## Ac3AgCo2O9 (space group Cc)
r²SCAN+U results
net magnetic moment μ: 0.00 μB per atom

## LaYP2 (space group R-3m)
r²SCAN+rVV10 results
average volume per atom: 25.1 Å³ per atom

## La2NiIr4Sn3 (space group P-4m2), 119Sn Mössbauer spectrum
r²SCAN results
average isomer shift relative to CaSnO3 or SnO2: 1.53 mm/s

## Y2Ru2Si2C (space group C2/m)
r²SCAN results
mean net atomic charge of Y from Bader analysis: 1.73 e
mean net atomic charge of Ru from Bader analysis: -0.82 e
mean net atomic charge of Si from Bader analysis: -0.29 e
mean net atomic charge of C from Bader analysis: -1.24 e

## CsCuIBr6 (space group P1)
r²SCAN+rVV10 results
mean net atomic charge of Cs from Bader analysis: 0.86 e
mean net atomic charge of Cu from Bader analysis: 0.79 e
mean net atomic charge of I from Bader analysis: 0.76 e
mean net atomic charge of Br from Bader analysis: -0.40 e

## Ag4PbP10 (space group R3m)
r²SCAN results
me*: 0.25 m_0

## CsTlRuBr6 (space group P312)
r²SCAN results
r²SCAN energy gap without spin-orbit interaction: 0.77 eV

## Zr2InSb3 (space group P-4m2)
HSE06 results
calculated bandgap energy: 0.00 eV